1. SiO2(101) (α-cristobalite, single SiOH: 4.9 nm⁻²), C atom (in C6H17HfN2O2; bonded to 3 H and N; one of 2 alike) of the adsorbed product of the step O-Hf(NEtMe)3* + H2O2 → O-Hf(NEtMe)2(OOH)* + HNEtMe (earlier: Hf(NEtMe)4 binds at O-H and loses NEtMe as HNEtMe), surface concentration Γ = 0.61 nm⁻²: r2SCAN ΔSCF on r2SCAN+rVV10 geometries (remark: not checked against measurements; the product may have lower forms) C 1s binding-energy shift relative to gas-phase Hf(NEtMe)4 (C bonded to 3 H and N), averaged over 4 atoms of this kind -0.17 eV, initial-state contribution to the C 1s core-level binding-energy shift relative to C bonded to 3 H and N in gaseous Hf(NEtMe)4, averaged over 4 such atoms 0.15 eV, C 1s CLS final-state contribution (ref. C bonded to 3 H and N, gaseous Hf(NEtMe)4, mean over 4 such atoms) -0.32 eV